Simulation summary

Formula	Symmetry	Case	Functional	Magnetic moment per atom [μ_B/atom]
Co3O4	Fd-3m	at 1.5 GPa	optB88-vdW	0.0
tetragonal ThFe4Al8	I4/mmm, no. 139	+1.5% uniaxial strain along [110], other dimensions held	DFT-PBEsol	0.4